First-principles data

MoNbW (space group Imma) / r²SCAN+SOC / volume: 17.3 Å³ per atom
C2In2Mn3V (space group P3m1) / PBEsol / bulk modulus: 155 GPa
Sc3Ni6ZnIn2 (space group Immm) / r²SCAN+rVV10 / energy of formation: -0.44 eV per atom
CdO6Zn5 (space group R32) / GW (G0W0 from PBEsol) / computed band gap: 1.87 eV
S2Se4Sn2Ti (space group P3m1) / HSE06+D3(BJ) / computed band gap: 0.82 eV
GeS2Se4Sn2 (space group P3m1) / optB88-vdW / volume: 24.9 Å³ per atom
SrAg5 (space group P6/mmm) / PBEsol (remark: without LO-TO splitting) / top optical phonon: 198 cm⁻¹
HgO6Zn5 (space group C2/m) / SevenNet-l3i5 (machine-learned potential) / volume: 11.1 Å³ per atom